1. clean α-Al₂O₃(0001) surface, ordered monolayer of the thiol C7H8S (R-SH → RS* + H*, R = benzyl, H* on a surface anion): optB88-vdW on rev-vdW-DF2 geometries (remark: not checked against measurements; a small difference, which magnifies errors) differential reaction energy per molecule from 2.56 to 3.41 molecules/nm² (negative = favorable) -1.4 eV, differential reaction energy per molecule from 3.41 to 5.11 molecules/nm² (negative = favorable) -1.6 eV